Simulation summary

[G0W0@r²SCAN (with r²SCAN's spin-orbit coupling added)] ordered Cd₀.₂Zn₀.₈Cl₂ in P4₂/n, tetragonal: theoretical lowest direct G₀W₀ quasiparticle gap including SOC = 6.41 eV, theoretical ΔEg (direct minus fundamental, SOC-corrected G0W0) = 0.00 eV